ThLiNaBr₆ (P-31c) by r2SCAN+rVV10 -> hole mass (in the ab plane) 11 m_e, hole mass (along c) 2.4 m_e
BeYbH₄ (C2/c) by r2SCAN meta-GGA -> permittivity at 633 nm (ε1) 3.9, permittivity at 633 nm (ε2) 2.8
Ba₃Li₄Si₂N₆ (C2/m) by r2SCAN meta-GGA -> energy above hull 20 meV/atom, cohesive energy 4.34 eV/atom, density 4.79 g/cm³
Zr2CuAs4 (P-4m2) by r2SCAN meta-GGA -> width of hyperbolic range 0.18 eV, mean interband ε2 from 800 to 2500 nm 27
PtIr₃ (P4/mmm) by r2SCAN meta-GGA -> mean Bader basin volume (Ir) 14.3 Å³, mean Bader basin volume (Pt) 15.1 Å³
Ni4IrCu3 (P2/c) by r2SCAN meta-GGA -> resistivity times mean free path along worst axis 15.0 ×10⁻¹⁶ Ω m², spin polarisation of current 57 %
V₅TaS₂ (Immm) by r2SCAN meta-GGA -> mean Bader basin volume (Ta) 19.2 Å³, mean Bader basin volume (V) 11.5 Å³, mean Bader basin volume (S) 16.8 Å³
ZnNi₅ (Cmmm) by r2SCAN meta-GGA -> bulk modulus 198 GPa
In₂IrLa₅ (Pbam) by r2SCAN meta-GGA -> elastic constant (C44) 27.6 GPa, elastic constant (C55) 23.0 GPa, elastic constant (C66) 16.1 GPa
Zn₅AgY₆ (Cmmm) by r2SCAN meta-GGA -> states at the Fermi level per eV per atom of its element (Y 4d) 1.19, states at the Fermi level per eV per atom of its element (Ag 4d) 0.074, states at the Fermi level per eV per atom of its element (Zn 3d) 0.018
Pt₂NiSe₆ (C2/m) by r2SCAN+rVV10 -> states at the Fermi level 0.11 per eV per atom
Ru₃ZrSc₂Si₃ (Amm2) by r2SCAN meta-GGA -> mean Bader charge (Sc) 1.57 e, mean Bader charge (Zr) 1.63 e, mean Bader charge (Ru) -0.97 e, mean Bader charge (Si) -0.62 e
Ni₃Fe₄V (Immm) by r2SCAN meta-GGA -> permittivity at 633 nm (ε1) -4.9, permittivity at 633 nm (ε2) 41
SnKBr₃ (Cmcm) by r2SCAN+rVV10 shifted to the HSE06 gap -> refractive index at long wavelengths 2.12, electronic permittivity 4.51, refractive index at 589 nm 2.26, birefringence at long wavelengths 0.092, birefringence at 589 nm 0.166, Abbe number 9.2
SrMgRuGa2 (P4/mmm) by r2SCAN meta-GGA -> electrons per atom (filled shells, Ru 4d) 7.8, band centre from the Fermi level (filled shells, Ru 4d) -2.66 eV, electrons per atom (filled shells, Ga 4s) 1.4, band centre from the Fermi level (filled shells, Ga 4s) -6.48 eV, electrons per atom (filled shells, Ga 4p) 2.4, band centre from the Fermi level (filled shells, Ga 4p) -2.59 eV
AlZn₆Mg₅ (Immm) by r2SCAN meta-GGA -> formation energy -0.04 eV/atom